Simulation summary

CsLiCdO₂ in P1̄ | HSEsol (remark: doubtful) | directionally averaged hole effective mass (harmonic mean): 2.160 m0
Pb₂CdI₆ in P3̄1m | rev-vdW-DF2 | directionally averaged hole effective mass (harmonic mean): 0.695 m0 | arithmetic mean of the Voigt and Reuss shear moduli: 6.19 GPa | aggregate Young's modulus Y (VRH): 16.05 GPa | second-order elastic constant C11: 28.26 GPa | second-order elastic constant C12: 9.41 GPa
SrSnS₃ in R3̄ | r²SCAN+rVV10 (remark: doubtful) | directionally averaged hole effective mass (harmonic mean): 1.342 m0
Ag4SiSe4 in Cm | HSE (remark: doubtful) | directionally averaged hole effective mass (harmonic mean): 1.506 m0